crystal & case & method & remark & result \\
\hline
hydrogen-passivated Si(100)-2×1 surface with a single H on every dimer atom & surface Si atom (bonded to 3 Si, and to Si of the adsorbate; level with the adsorbate-free surface's top heavy atom) beside the adsorbed product of the step Si-H* + Si2Cl6 → Si-Si(SiCl3)Cl2* + HCl (SiCl3 = trichlorosilyl), at a coverage of 0.85/nm² & r²SCAN ΔSCF on r²SCAN+rVV10 geometries & its lab check passed, but had no case like this; the product may have lower forms & Si 2p3/2 core-level binding energy (CLBE, from the surface's pre-adsorption vacuum level, aligned to one measured peak) 104.06 eV; Si 2p3/2 chemical shift referenced to the substrate's own Si 2p3/2 line 0.21 eV; initial-state contribution to the substrate-referenced silicon 2p3/2 binding-energy shift 0.13 eV; Si 2p3/2 final-state shift vs. the substrate line 0.08 eV \\
α-SiO$_{2}$(0001) (quartz) with 9.7 geminal Si–OH groups per nm² & surface Si atom (bonded to 3 O, and to O of the adsorbate; 1.0 Å below the adsorbate-free surface's top heavy atom) beside reacted HCHO (turned into CH3O2 (with OH from the slab, on Si)), at a coverage of 0.70/nm² & HSE06 ΔSCF on r²SCAN+rVV10 geometries & its lab check passed, but had no case like this; other products may be lower & Si 2p3/2 core-level binding energy (CLBE, from the surface's pre-adsorption vacuum level, aligned to one measured peak) 108.69 eV; Si 2p3/2 chemical shift referenced to the substrate's own Si 2p3/2 line -0.04 eV \\